First-principles data

YRhAg2 (space group P4/mmm, no. 123) / r²SCAN / permittivity at 633 nm (ε1): -1.4 / permittivity at 633 nm (ε2): 27
Pd7Al2Si2 (space group Imm2, no. 44) / r²SCAN / permittivity at 633 nm (ε1): 0.12 / permittivity at 633 nm (ε2): 20
CaYCuZn (space group P4mm, no. 99) / r²SCAN / permittivity at 633 nm (ε1): -4.0 / permittivity at 633 nm (ε2): 6.5
Ta2Rh3 (space group Fdd2, no. 43) / r²SCAN / permittivity at 633 nm (ε1): 5.1 / permittivity at 633 nm (ε2): 30
Ba2AgGa4Ge3 (space group P-4m2, no. 115) / r²SCAN / permittivity at 633 nm (ε1): -1.6 / permittivity at 633 nm (ε2): 20
BaRh2In2 (space group C2/m, no. 12) / r²SCAN / permittivity at 633 nm (ε1): -5.4 / permittivity at 633 nm (ε2): 19
Y3Ir8Cu (space group R3m, no. 160) / r²SCAN / permittivity at 633 nm (ε1): -12 / permittivity at 633 nm (ε2): 40
TaRhB3 (space group Cmcm, no. 63) / r²SCAN / permittivity at 633 nm (ε1): 4.4 / permittivity at 633 nm (ε2): 24
Ca2Pt4Ge3As (space group P-4m2, no. 115) / r²SCAN / permittivity at 633 nm (ε1): -8.9 / permittivity at 633 nm (ε2): 13
Pd2In (space group C2/m, no. 12) / r²SCAN / permittivity at 633 nm (ε1): -8.5 / permittivity at 633 nm (ε2): 17
Nb8Mo (space group I4/mmm, no. 139) / r²SCAN / permittivity at 633 nm (ε1): -2.4 / permittivity at 633 nm (ε2): 22
Ba3Mg2P4 (space group C2/m, no. 12) / r²SCAN+rVV10 / permittivity at 633 nm (ε1): 12 / permittivity at 633 nm (ε2): 2.2